First-principles data

formula & space group & method & mean distance from Br to its nearest neighbour [Å] \\
\hline
triclinic ordered ZrBr$_{3.5}$Cl$_{0.5}$ & No. 1 & PBE+D3(BJ) & 2.556 \\
triclinic ordered Hf$_{0.5}$Ti$_{0.5}$Br$_{2.5}$Cl$_{1.5}$ & No. 1 & PBE+D3(BJ) & 2.473 \\
orthorhombic CsRbPdBr$_5$Cl & No. 44 & DFT (r2SCAN) & 2.490 \\
TiBrCl3 & P1 & r²SCAN+D3(BJ) & 2.417 \\